Calculated properties

We ran scalar-relativistic MP2 on the isolated neutral Cr–Ni diatomic system (collision: head-on, energy: CM frame, electronic state: lowest found) (remark: not checked against measurements; less sure, as one determinant describes the pair poorly; far from CCSD(T), as second order isn't enough) and found that its distance of closest approach r0 at E = 10 eV is 1.298 angstrom.

We ran DFT-LDA on erbium-doped wurtzite GaN (25% of cation sites) (zero stress, one Ga₃₆Er₁₂N₄₈ special quasirandom structure (SQS)) (remark: not checked against measurements) and found that its ε⊥(0) relative to c at fixed strain is 10.91 and its static dielectric tensor component ε33 at fixed strain is 13.24.